DFT results

AlRu2Ta3(1 1 0) surface (P4/mmm), 8.4 Å thick film
functional: HSE
work function: 4.57 eV

Fe3Co4, (001) film, about 10 Å thick ({100} on the underlying cubic axes)
functional: LDA
work function: 4.55 eV

GaTi2C MAX phase(10-10) surface (P6_3/mmc), 7.9 Å thick film
functional: HSE
work function: 3.88 eV

Ru6TiSi5(0 1 0) surface (Cmmm), 12.4 Å thick film
functional: r²SCAN
work function: 4.92 eV